formula & case & theory & remark & result \\
\hline
a-SiO$_{2}$ with 4.1 OH/nm² & reaction O-H* + O-Zr(C5H5)(NMe2)2* → (O)2Zr(C5H5)(NMe2)* + HNMe2 (later ligand exchange; following O-H* + ZrCp(NMe2)3 → O-Zr(C5H5)(NMe2)2* + HNMe2; the grafted Zr is bonded to one O of the surface), 1.45 nm² supercell & r2SCAN+rVV10 & one patch of a glass that a learned potential made & zero-point correction to the activation barrier -0.10 eV; zero-point correction to the reaction energy (to the separated products) -0.02 eV \\
melt-quenched amorphous InGaZnO$_{4}$ (quench rate 270 K/ps) & In atom (bonded to 5 O at 2.08 to 2.24 Å), pristine, quenched model 8 & r2SCAN & such values missed their lab check, which had only other elements; a learned potential made the glass & quadrupole coupling C_Q of ¹¹⁵In 235 MHz; field-gradient asymmetry η 0.71 \\